| crystal | space group | theory | remark | net magnetization [μB per atom] |
|---|---|---|---|---|
| GaSi₂Sb | Cc | r2SCAN+rVV10 | - | 0.0 |
| Sc₂SbTe₅ | P2/m | r2SCAN+rVV10 | - | 0.0 |
| TaPmBr₈ | P2₁/c | r2SCAN+rVV10 | 4f moments left out | 0.0 |
| Sc₂Mg₂BaN₄ | P4/m | r2SCAN meta-GGA | - | 0.0 |
| Mn3AlB | Pm-3m | r2SCAN meta-GGA | - | 1.9 |
| Bi₂AuIrY₂ | P4̄m2 | r2SCAN+D4 | - | 0.0 |
| VSbP | Pmma | r2SCAN+rVV10 | the magnetic order is undecided | 0.2 |
| Ni₃Si₂ | P2₁/m | r2SCAN meta-GGA | - | 0.0 |
| AgCuAl2Se4 | I-42m | HSE06 hybrid DFT | - | 0.0 |
| CoP₂ | Pa3̄ | r2SCAN meta-GGA | - | 0.0 |
| CuSn3As5 | P63/mmc | r2SCAN+rVV10 | - | 0.0 |
| SnMoN2 | Pca21 | r2SCAN+rVV10 | - | 0.0 |
| AuSb₂O₆ | C2/m | r2SCAN+rVV10 | - | 0.0 |
| Ta₇S₁₂ | C2/m | r2SCAN+rVV10 | the magnetic order is undecided | 0.0 |
| NbMoO2 | Cmc21 | r2SCAN meta-GGA | the magnetic order is undecided | 0.2 |
| CoMnGe₂ | P2₁/m | r2SCAN meta-GGA | - | 1.0 |